Simulation summary

At the r2SCANh level, Na3LaO3 (sodium lanthanum oxide) (space group Pm-3m) shows a calculated smallest direct gap of 2.08 eV, a calculated SOC-corrected band gap of 1.95 eV, a mass per unit volume of 3.71 g/cm^3 and a formation energy with respect to competing phases of 27 meV/atom. At the r2SCAN level, Ca3CdO4 (calcium cadmium oxide) (space group Pm-3m) shows a bulk modulus B_0 of 123 GPa. At the AMSET without the carriers' screening of phonons (r2SCAN's bands fitted to HSE06's, with spin-orbit coupling) level, antiperovskite Ca3BiN (space group Pm-3m) shows a hole mobility at 600 K (AMSET) of 102 cm2/V·s, a p-type PF_max (AMSET, 600 K) of 6.6 μW/(cm K²), a Seebeck coefficient calculated with AMSET at 600 K and a hole concentration of 10¹⁹ cm⁻³ of 209 μV K⁻¹, a peak p-type ZT at 600 K with an assumed lattice thermal conductivity of 0.31, an AMSET hole mobility along the second-best axis at 600 K of 102 cm2/V·s and a 1/τ_POP (holes, pure crystal, 600 K) of 91.9 per ps. At the r2SCAN level, MgFeGe (space group P4/nmm) shows a modulus of rigidity (G) of 46 GPa and a Young's modulus of elasticity of 118 GPa. At the Boltzmann equation in r2SCAN level, Ga2SiO5 (space group P-1) shows a fraction of the phonon thermal conductivity carried by interband tunneling at 300 K (r2SCAN BTE) of 7.73 %, a ratio of largest to smallest principal lattice thermal conductivity at 300 K from the phonon Boltzmann equation at the r²SCAN level of 1.34, a lattice thermal conductivity along the least conductive direction at 300 K (BTE, r2SCAN) of 6.98 W m-1 K-1, a mean fractional phonon linewidth at T = 300 K from r²SCAN Boltzmann transport calculations of 1.71 %, an orientation-averaged phonon thermal conductivity at 300 K from r²SCAN Boltzmann transport calculations of 8.09 W m-1 K-1 and a r²SCAN κ_l,avg at T = 300 K and grain size d = 20 nm of 2.7 W m-1 K-1. Measurements on Cs2CrO4 (Pnma) find a density of 4.237 g/cm³. At the r2SCAN level, Cs2CrO4 (space group Pnma) shows a mass per unit volume of 4.25 g/cm^3, a formation energy with respect to competing phases of -203 meV/atom and a cohesive energy E_c of 4.48 eV atom⁻¹. According to HSE06, on the structure from r2SCAN+U, of the electrons alone, at long wavelengths, SnVO4 (tin vanadium oxide) (space group Cmmm) has a n (HSE06) of 2.303 and a HSE06 birefringence of 0.290. According to r2SCAN, ZnAlAsS (space group R3m) has a mass per unit volume of 3.90 g/cm^3, a formation energy with respect to competing phases of 2 meV/atom and a cohesive energy E_c of 3.52 eV atom⁻¹. According to r2SCAN+rVV10, a (2 0 -1)-oriented surface of Cu2Te3 (copper telluride) (space group C2/m) has a vacuum work function of 4.79 eV. According to phonons alone in r2SCAN, at 300 K, Ti2ZnN MAX phase has an electron MFP at 300 K (r²SCAN, incl. SOC correction if any) of 5.3 nm and a phonon-limited electrical resistivity at 300 K of 34.67 μΩ·cm. According to r2SCAN0, pyrochlore Y2Hf2O7 (space group Fd-3m) has a calculated bandgap energy of 5.94 eV. At the Boltzmann equation in r2SCAN level, MgGe2O5 (space group Cmcm) shows a fraction of the phonon thermal conductivity carried by interband tunneling at 300 K (r2SCAN BTE) of 9.82 %, a ratio of largest to smallest principal lattice thermal conductivity at 300 K from the phonon Boltzmann equation at the r²SCAN level of 1.15, a smallest principal value of the lattice thermal conductivity tensor at 300 K calculated with the r²SCAN functional of 6.23 W m-1 K-1, a mean fractional phonon linewidth at T = 300 K from r²SCAN Boltzmann transport calculations of 3.95 % and an orientation-averaged phonon thermal conductivity at 300 K from r²SCAN Boltzmann transport calculations of 6.80 W m-1 K-1.